Computed values

HISS predicts that a substitutional chlorine impurity (Cl_O) in amorphous In-Ga-Zn-O of composition In:Ga:Zn = 5:1:3 (oxygen position formerly bound to one zinc (1.99 Å) and two indium atoms (2.05, 2.09 Å)) (remark: a learned potential made the glass; not checked against measurements; one site in one model; includes a lasting rearrangement of the glass) has a Fermi level, counted upwards from the conduction band minimum, at which the ion takes two electrons and parts into a neutral O vacancy and a distant ion (charge +1) of 0.60 eV.
transition-state theory on rev-vdW-DF2 with r2SCAN+rVV10's prefactor gives a single Al adatom on bare TiC(100) (remark: the same calculation in r2SCAN+rVV10 missed its lab check on barriers) a Γ_hop per path in the easiest direction at 25 °C of 72000 s⁻¹, a Γ_hop per path in the easiest direction at 100 °C of 2.3e+06 s⁻¹, a Γ_hop per path in the easiest direction at 250 °C of 1.2e+08 s⁻¹ and a Γ_hop per path in the easiest direction at 400 °C of 1.1e+09 s⁻¹.
PBEsol on HSE06 geometries predicts that a Zn-on-B substitution in cubic BN (charge 0, spin 1/2, about C3v symmetry, nucleus: Zn with 4 N at 1.80 to 1.86 Å, part of the defect, 1.86 Å from the atom with the most spin) (remark: the isotropic part lacks core polarization) has an isotropic part of the zinc-67 hyperfine coupling of -13.4 MHz and a ⁶⁷Zn dipolar hyperfine coupling T (A∥ = a_iso + 2T) of 13.9 MHz.
RPBE + transition-state theory with a kT/h prefactor gives an O3≡Si• dangling bond near the SiO₂/Si₀.₅Ge₀.₅(001) interface, with the Si₀.₅Ge₀.₅ pseudomorphically strained to Si (3.6 Å into the amorphous SiO2 from interface 2, total charge 0, reaction: Si• + H2S → Si-SH + H) (remark: one path at one site in one model; an end point may not be fully relaxed; no saddle lies above both ends; not checked against measurements) a log10 of the ZPE-corrected forward rate constant in s⁻¹ at 125 °C of 10.9 and a log10 of the ZPE-corrected forward rate constant in s⁻¹ at 400 °C of 11.9.